Simulation summary

DFT-HSE06 predicts that near-interfacial V_O in an amorphous HfO2/InGaZnO4 bilayer, both layers amorphous (0.7 Å into the amorphous HfO2 from interface 2, at a site bonded to 2 Hf + 1 Zn) (remark: one site in one model; one charge is only metastable; a lower structure may be missing; this method missed its lab check) has a trap energy E_T − E_V for the +2/0 transition, with respect to the a-InGaZnO4 valence band of 3.64 eV, an E_c − E(+2/0), amorphous InGaZnO4 of -1.02 eV, a trap energy E_T − E_V for the +2/0 transition, with respect to the a-HfO2 valence band of 3.13 eV and an E_c − E(+2/0), amorphous HfO2 of 2.42 eV.
DFT-HSE06 predicts that N on O's site in amorphous In-Ga-Zn oxide (In:Ga:Zn = 4:1:1) (at an O site originally bonded to In at 2.05 Å, In at 2.18 Å, In at 2.26 Å, In at 2.46 Å, Fermi level at the conduction band minimum, against ½N2 and ½O2) (remark: a learned potential made the glass; not checked against measurements, and a related check on crystals missed; a single hole may be bound too weakly; one site in one model) has a formation energy at charge 0 of 4.65 eV.
r2SCAN + SOC gives post-perovskite NaIrO3 (r2SCAN structure, axes a < c < b) an average Fermi velocity of 2.26 ×10⁵ m/s.
PBEsol ΔSCF on r2SCAN+rVV10 geometries gives a Cl atom (in AlClH2N; bonded to Al) of the adsorbed product of the step O-AlCl2* + NH3 → O-AlCl(NH2)* + HCl (earlier: AlCl3 monomer binds at O-H and loses Cl as HCl) on hydroxylated α-cristobalite SiO2(101) (single silanols, 4.9 OH/nm²) (coverage 0.61 per nm²) (remark: not checked against measurements; the product may have lower forms) a ΔBE(Cl 2p3/2) vs. Cl bonded to Al in AlCl3(g) of -1.36 eV.